{"compound": "the aqueous equilibrium [B(C2O4)(OH)(H2O)] ⇌ [B(C2O4)(OH)2]⁻ + H⁺", "system": "ligand, in any protonation state: oxalate", "method": "PBE0-D3(BJ)/SMD//B3LYP-D4 with no outer waters and a literature proton hydration energy", "remark": "the same calculation in ωB97M-V/SMD missed its lab check; the method's mean absolute error on like measurements is 4.1 log units", "pKa value at 25 °C": -5.1}